{"formula": "monoclinic VMg3O4", "sg": "P2/c", "case": "at 300 kelvin", "xc": "r²SCAN+U", "κ_lat [W/m-K]": 23, "κ_L (isotopically pure) [W/m-K]": 24, "lattice thermal conductivity at a crystallite size of 100 nm [W/m-K]": 14, "lattice thermal diffusivity [mm²/s]": 7.1, "volumetric specific heat at constant volume [MJ/(m³ K)]": 3.27, "specific-heat-weighted anharmonic phonon linewidth in percent of frequency": 0.66}
{"formula": "rock-salt KCl", "sg": "Fm-3m", "case": "at 300 kelvin", "xc": "r²SCAN+rVV10", "κ_lat [W/m-K]": 6.9, "κ_L (isotopically pure) [W/m-K]": 7.0, "lattice thermal conductivity at a crystallite size of 100 nm [W/m-K]": 5.8, "lattice thermal diffusivity [mm²/s]": 5.2, "volumetric specific heat at constant volume [MJ/(m³ K)]": 1.32, "specific-heat-weighted anharmonic phonon linewidth in percent of frequency": 2.9, "measured": "thermal conductivity 6.7 W/(m K) (sylvite, 298 K)"}